First-principles data

r2SCAN predicts that a (101) slab of orthorhombic Fe₄Mn (Fmmm, no. 69) has a work function Φ of 3.7 eV.